Simulation summary

transition-state theory on r²SCAN+rVV10 (no better than guessing on published processes) run on clean W(110) vs. a-Si3N4, σ(NH2) = 4.3 nm⁻², σ(NH) = 4.3 nm⁻², initial uptake of (cyclopentadienyl)trimethoxohafnium after the inhibitor aniline (100 Pa; a layer with a one-molecule gap in each cell wherever it stays), partial pressure of the precursor: 10 Pa (remark: this method missed its lab check on sticking probabilities; first steps on ideal surfaces, not a film's selectivity; one patch of a glass that a learned potential made; the slab has a lower form; this approach missed its lab check on selectivity; uptake on W(110) may be too high) finished: log10 uptake rate on W(110) minus log10 uptake rate on Si3N4 at 150 °C = 3.4, log10 uptake rate on W(110) minus log10 uptake rate on Si3N4 at 250 °C = 3.9, log10 uptake rate on W(110) minus log10 uptake rate on Si3N4 at 350 °C = 4.6